Compound, Symmetry, Case, Theory, Result
AcAs, Fm-3m, "temperature: 600, bands: hse06, carriers: electrons, doping: 19", "AMSET without the carriers' screening of phonons (r2SCAN's bands fitted to HSE06's, with spin-orbit coupling)", "μe (AMSET, 600 K) 83 cm²/(V s); electron drift mobility along the second-best axis at T = 600 K from AMSET 83 cm²/(V s); fraction of electron scattering due to polar phonons in the pure crystal at 600 K 97 %; electron POP scattering rate at 600 K (undoped crystal) 106.4 per ps; electron drift mobility μ computed using AMSET at a carrier density of 10¹⁹ cm⁻³ and 600 K 78 cm²/(V s); electrical conductivity at an electron concentration of 10¹⁹ cm⁻³ and 600 K (AMSET) 135 S/cm"
NaLuF4, P-3, -, HSE, computed Eg^dir 9.41 eV
Y2Rh2O7, Fd-3m, -, revTPSS, ΔHf -2.10 eV atom⁻¹
Hf2B2N, P6_3/mmc, spin-orbit: if heavy, "Ziman's formula (on r2SCAN's electron-phonon coupling, with PBEsol's spin-orbit correction)", "temperature coefficient of the phonon-limited resistivity at 300 K (r2SCAN, with any spin-orbit correction) 0.442 % per K"